AlLuCO (P6_3mc, hexagonal) | r2SCAN meta-GGA | calculated energy gap: 1.71 eV